Computed values

compound & space group & system & functional & remark & ionization energy [eV] \\
\hline
rocksalt CaTe & - & (001) facet, film thickness 15.7 Å & r²SCAN & - & 4.8 \\
ordered InP0.5As0.5 & R3m & (11-20) facet, film thickness 8.6 Å & PBE+D3(BJ) & - & 4.9 \\
NaS2Yb & R-3m & (11-20) facet, film thickness 3.9 Å & HSE & 4f levels left out & 6.4 \\
ordered In0.5Ga0.5Se & P3m1 & two-dimensional (2D) nanosheet, 2-layer-thick film & DFT-LDA & - & 5.8 \\